DFT results

We ran DD-PBE0 on amorphous indium gallium zinc oxide (In:Ga:Zn = 5:1:3 in atomic ratio) with interstitial hydrogen (sample #3 (168 atoms), Fermi level at the CBM, relative to ½H2) (remark: a learned potential made the glass; not checked against measurements; includes a lasting rearrangement of the glass) and found that its formation energy at the energetically preferred site for a hydroxyl beside a pair of trapped electrons, net charge -1 is 0.45 eV.

When H at a (11-22)[1-100] STGB in hcp Ru (solute in interstitial positions, 1.06 per nm² of boundary area) is calculated with r2SCAN + Landauer transport (remark: this method missed its lab check on pure metals' clean boundaries; may not be converged), the solute-induced increase in specific grain boundary resistance is 0.002 fΩ m², the RA product is 0.394 fΩ m², the mean reflection coefficient for electrons is 39.8 % and the Landauer conductance divided by cross-sectional area is 1.012 ×10¹⁵ S/m².

We ran HSE06 on an oxygen divacancy (v_{O}–v_{O}) in hafnon (hafnium silicate) (energetically preferred configuration in each charge state) (remark: not checked against measurements) and found that its relaxation volume of the defect with charge +2, electron chemical potential at the VBM is 0.1 Å³, its trace of the relaxation volume tensor for q = +2, EF at the CBM is 8.0 Å³, its slope of defect formation energy vs. (001) biaxial tensile strain, charge state +2, Fermi level at VBM is -60 meV/%, its strain sensitivity of the defect formation energy under [100] uniaxial tensile stress, signed minimum over orientations (q = +2, Fermi level at VBM) is -95 meV/% and its formation energy change per unit tensile strain under [100] uniaxial stress, highest value over orientations, q = +2, EF at the valence band maximum is 37 meV/%.

When Al-terminated C2/m CuAl(001) with one adsorbed O atom per cell (cut with its top layer 0.22 Å above the next (Al) layer, termination variant 1, 146 Å² surface cell, cell with β = 125°) is calculated with r2SCAN (remark: not checked against measurements; the bare face reconstructs in this cell; includes a change of the whole surface's reconstruction), the fraction of reflected electrons with conserved in-plane wavevector is 0.39 and the proportion of electrons scattered into another band on reflection is 0.53.

When Ta on Mo's site beside O on S's site in free-standing monolayer 2H-MoS2 is calculated with HSE06, the most stable charge state for EF at midgap is -1 e, the maximum stable charge state is 0.00 e and the most negative stable charge state is -1 e.

When AlN (wurtzite) ((0001) thin film, in-plane biaxial strain +1%, homogeneous ferroelectric switching along the path through the planar h-BN-like configuration) is calculated with PBEsol (remark: not checked against measurements), the activation barrier for ferroelectric switching is 321.0 meV per formula unit.

When gaseous RhCl3 (10 Pa in 100 Pa of N2) is calculated with ωB97M(2)//PBE0-D3(BJ) (remark: not checked against measurements; a ground state's spin is unsure), the log10 of the equilibrium share of formula units existing as monomer at 100 °C is -8.0, the log10 of the equilibrium share of formula units existing as monomer at 200 °C is -4.9, the log10 of the equilibrium share of formula units existing as monomer at 300 °C is -2.9 and the log10 of the equilibrium share of formula units existing as monomer at 400 °C is -1.5.

When neutral loss of OH on electron ionization of gaseous FeO(OH) (products: FeO⁺ + OH + 2 e⁻) is calculated with B2GP-PLYP-D3(BJ)//ωB97X-D3(BJ) (remark: not checked against measurements; a ground state's spin is unsure), the thermodynamic threshold (T = 0 K) is 12.31 eV.

We ran r2SCAN+rVV10 on SnCl4 adsorbed on bare TiSi2(001), Strukturbericht type C54 (coverage 0.64 per nm², reacted: split into SnCl2 (on Si and Ti) and 2 × Cl (on Ti), 2 Sn-Cl bonds opened) (remark: not checked against measurements; the thin slab distorts; the surface is metastable, as it has a lower form; other products may be lower) and found that its reactive adsorption energy relative to the gas-phase molecule (negative = exothermic) is -6.63 eV.

When hexagonal ScOsGe in P-62m, #189 (crystal structure from r2SCAN) is calculated with r2SCAN + spin-orbit coupling, the ρλ along the a axis at constant λ is 340 ×10⁻¹⁶ Ω m², the resistivity–mean free path product for transport along c, constant-λ approximation is 13.1 ×10⁻¹⁶ Ω m² and the ρ×λ figure of merit (constant mean free path, from the isotropic average of the conductivity tensor) is 36.6 ×10⁻¹⁶ Ω m².

When H2 adsorbed on Ir(111) precovered with 23.3 B per nm² (1.03 nm² cell) is calculated with optB88-vdW//rev-vdW-DF2 (remark: the same calculation in rev-vdW-DF2 missed its lab check on clean surfaces; the search may have missed a lower arrangement of the layer), the energy of adsorption (negative = exothermic) is -0.11 eV and the change in E_ads with respect to the pristine surface (positive = less strongly bound) is -0.05 eV.

When a Mo substitutional on Ti (Mo_{Ti}) in cubic RuTi in Pm-3m, #221 is calculated with optB86b-vdW on r2SCAN geometries (remark: not checked against measurements), the defect formation energy of dissolved Mo, chemical potentials fixed by bulk Mo and bulk Ti is 1.99 eV.